Computed values

gaseous Fe(CO)3 (name: tricarbonyliron) was studied in ωB97M-V//ωB97X-D3(BJ) (remark: not checked against measurements), where its vertical ionization energy equals 7.28 eV.